[r²SCAN] Sn2Cr3V3 (space group R32): states at Fermi level with spin-orbit coupling = 0.35 per eV per atom
[r²SCAN] TiNpLiS4 (space group Imma): states at Fermi level with spin-orbit coupling = 0.34 per eV per atom